Calculated properties

Crystal  Space group  Method  Remark  Mixing enthalpy with respect to R-3c LaGaO3 and R-3c LaAlO3 [meV per atom]
La2AlGaO6  R-3  LDA  doubtful: it includes the strain energy of another functional's geometry  3.680